DFT-r2SCAN predicts that Ba2RhTaO6 in Fm-3m has a ΔEf of -2.7 eV per atom.